First-principles data

When Cu2MnBa2 (space group P3m1) is calculated with r2SCAN+rVV10, the volumetric mass density is 4.99 g/cm3, the cohesive energy is 3.17 eV per atom and the density of states at the Fermi level is 0.837 per eV per atom.
We ran r2SCAN+rVV10 on Pt2Sr3Sb2IF (space group R3m) and found that its bulk modulus is 54 GPa.
When AlMn8Si15O40 (space group P1) is calculated with r2SCAN+U (remark: the magnetic order is undecided), the magnetic moment per atom is 0.30 μB per atom.
When Cu2CaO4 (space group Ccce) is calculated with DFT (r2SCAN), the volumetric mass density is 4.35 g/cm3, the decomposition energy (negative if stable) is 82 meV per atom and the cohesive energy is 4.45 eV per atom.
When HgCs4Br3 (space group P4/mmm) is calculated with r2SCAN+rVV10, the bulk modulus is 15 GPa.
We ran DFT (r2SCAN) on the (001) surface of Ti7WCu8P12 (space group Pm) and found that its E_surf is 0.92 J m-2.
We ran DFT (r2SCAN) on Pt5Cd2AlSi7 (space group P3m1) and found that its magnetic moment per atom is 0.00 μB per atom.
When MnIn31As31Te (space group R3m) is calculated with r2SCAN+rVV10, the magnetic moment per atom is 0.00 μB per atom.
We ran DFT (r2SCAN) on the (0001) surface of Ru2Pt (space group R-3m) and found that its E_surf is 1.29 J m-2.
When BiScCrO7 (space group P-3) is calculated with r2SCAN+rVV10, the volume is 14.2 Å³ per atom.
We ran r2SCAN+rVV10 on VGe2 (space group P6222) and found that its formation energy per atom is -0.17 eV per atom.
We ran DFT (r2SCAN) on the RhMg4LiF12 (001) surface (space group Cmm2) (remark: may be polar) and found that its E_surf is 0.94 J m-2.
We ran DFT (r2SCAN) on Ni4MnZr (space group F-43m) and found that its calculated band gap is 0.00 eV.
When Ta3Co3GaSiAs (space group P212121) is calculated with DFT (r2SCAN), the magnetic moment per atom is 0.00 μB per atom.
We ran DFT (PBEsol) on Zr2GeSiTe2 (space group P-4m2) and found that its volumetric mass density is 7.09 g/cm3, its decomposition energy (negative if stable) is 3 meV per atom and its density of states at the Fermi level is 0.09 per eV per atom.
We ran DFT (r2SCAN) on V6Pb8BaO24 (space group P-3m1) and found that its volume is 14.6 Å³ per atom.
When Zr4RbCl5 (space group P2/c) is calculated with r2SCAN+rVV10, the magnetic moment per atom is 0.00 μB per atom.
We ran G₀W₀@r2SCAN, with the vacuum from r2SCAN on the AlGa3Sm4Sr4O16 (001) surface (space group C2) (against: CdTe) (remark: 4f levels left out) and found that its G0W0 ionization potential is 5.82 eV and its G0W0 electron affinity is -0.43 eV.
When Sr14Mg27Sb28 (space group P3) is calculated with DFT (r2SCAN), the formation energy per atom is -0.91 eV per atom.
When Rh3Ni2 (space group P21/m) is calculated with DFT (r2SCAN), the maximum magnetic moment on an individual atom is 1.13 μB, the Js is 0.96 T, the magnitude of the spin polarisation of the Fermi-level density of states is 54 % and the energy change from FM to the most stable non-FM ordering is 27 meV per magnetic atom.
We ran DFT (r2SCAN) on a dilute Cu solute in ScTaW2C4 (space group Pmmn) and found that its solution energy of Cu is 3.48 eV, its copper solution energy E_sol at saturation is 3.48 eV, its lattice volume change per dissolved copper atom is 9.1 Å3 and its heat of solution at saturation minus that from the element is 0.00 eV.
When Sn3Dy4O12 (space group P-1) is calculated with DFT (r2SCAN), the bulk modulus is 174 GPa.
We ran DFT (r2SCAN) on N2OC2F33P5 (space group Cm) and found that its electronic part of the relative permittivity at the r²SCAN level is 1.74.
We ran DFT (r2SCAN) on MgCo10Zn4Si5 (space group I4/m) and found that its formation energy per atom is -0.23 eV per atom.